ωB97M-V/SMD//B3LYP-D4 predicts that the aqueous oxidation of the Al-P bond of Al(OH)2(H2O)-PH2 (a cluster model of AlP) by H2O2 (3 further explicit waters, etchant at 1 mol/L, multistep oxidation) (remark: this method missed its lab check; includes the metal's uptake of water; the metal may hold too few waters) has a relative electronic energy of intermediate 3 (bond intact, new non-water group bound to the metal) vs. separated reactants of -103.2 kJ/mol and an electronic energy change from the isolated reactants to the product complex of -485.6 kJ/mol.
ωB97M-V/SMD//B3LYP-D4 predicts that hydrolytic cleavage of the silicon–germanium bond of the SiGe model compound Si(OH)3-Ge(GeH3)3 by H2O in an aqueous medium (extra explicit H2O: 3, medium: pure water, mechanism: associative) (remark: this method missed its lab check) has an electronic energy of INT3 with respect to the isolated reactants, scissile bond broken and a new group attached to the central atom of -22.0 kJ/mol, an electronic energy of the 4th TS (H is transferred) minus the sum of the electronic energies of the isolated reactants of -7.4 kJ/mol and an electronic energy change from the isolated reactants to the product complex of -123.8 kJ/mol.
ωB97M-V/SMD//B3LYP-D4 gives hydrolysis of Si(OSiH3)2F–OSiH3 (a cluster mimicking SiO2) at the Si–O bond promoted by H3PO4(aq) (3 extra explicit H2O, [etchant] = 1 M, associative pathway) (remark: this method missed its lab check) a ΔE(IM3, adduct) relative to separated reactants of -14.9 kJ/mol.
ωB97M-V/SMD//B3LYP-D4 predicts that the aqueous cleavage of the Si-N bond of SiF3-NHSi(CH3)3 (a cluster model of SiCN) by acid hydrolysis with H3O⁺ (3 further explicit waters, etchant at 1 mol/L, associative path) (remark: this method missed its lab check; probably too high, as the hydronium must stay beside the bond) has a ΔE(IM3, adduct) relative to separated reactants of -85.7 kJ/mol, an electronic energy of the fourth transition state relative to the separated reactants (Si-N breaks and H transfer) of -32.1 kJ/mol and an electronic energy change from the isolated reactants to the product complex of -119.0 kJ/mol.
ωB97M-V/SMD//B3LYP-D4 gives the reaction of the SiCN model cluster Si(CH3)(NH2)2-NHSiH3 with HF2⁻ and NH4⁺ in water that breaks the Si–N bond (3 extra explicit H2O, [preassociated etchant] = 1 M, associative mechanism) (remark: this method missed its lab check) a ΔE(IM3, adduct) relative to separated reactants of -114.7 kJ/mol, an electronic energy of the 4th TS (H is transferred) minus the sum of the electronic energies of the isolated reactants of -88.1 kJ/mol, a relative electronic energy of intermediate 4 (adduct, separated reactants = 0) of -97.3 kJ/mol, a ΔE_elec(TS5), H transfer, referenced to separated reactants of -70.6 kJ/mol, a fifth-intermediate (adduct) electronic energy referenced to the reactants at infinite separation of -83.1 kJ/mol and a TS6 electronic energy relative to separated reactants (Si-N bond breaking) of -76.0 kJ/mol.
ωB97M-V/SMD//B3LYP-D4 gives the aqueous cleavage of the Si-O bond of Si(OSiH3)2(O⁻)-OSiH3 (a cluster model of SiO2 in an alkali) by water (helped by H3PO4) (3 further explicit waters, etchant at 1 mol/L, associative path) (remark: this method missed its lab check) a ΔE(IM3, adduct) relative to separated reactants of -71.0 kJ/mol, a TS4 electronic energy relative to infinitely separated reactants (Si-O bond scission) of -72.2 kJ/mol and an electronic energy change from the isolated reactants to the product complex of -102.2 kJ/mol.
ωB97M-V/SMD//B3LYP-D4 gives the cleavage of the Ti–O bond of the titanium silicate cluster model Ti(OSiH3)2(OH)-OSiH3 by HF2⁻ in water (3 extra explicit H2O, [etchant] = 1 M, incoming ligand coordinates to the metal first) (remark: this method missed its lab check; includes the metal's uptake of water; the metal may hold too few waters; forms with a further bridge, which can be much lower, were left out) a relative electronic energy of intermediate 3 (bond intact, new non-water group bound to the metal) vs. separated reactants of -113.3 kJ/mol and an electronic energy change from the isolated reactants to the product complex of -118.7 kJ/mol.
ωB97M-V/SMD//B3LYP-D4 gives the wet-etch step in which aqueous HF2⁻ breaks the Sn-O bond of the SnO2 cluster model Sn(OH)3-OSn(OH)3 (6 extra explicit H2O, [etchant] = 1 M, incoming ligand coordinates to the metal first) (remark: this method missed its lab check; includes the metal's uptake of water; the metal may hold too few waters; forms with a further bridge, which can be much lower, were left out) a relative electronic energy of intermediate 3 (bond intact, new non-water group bound to the metal) vs. separated reactants of -192.7 kJ/mol and an electronic energy change from the isolated reactants to the product complex of -225.6 kJ/mol.